DFT results

compound  method  remark  vacancy-mediated migration barrier of substitutional Ag on Cu sites, as an Ag–vacancy pair [eV]
bulk diffusion of Ag in Cu  PBEsol  the same calculation in r2SCAN missed its lab check  0.81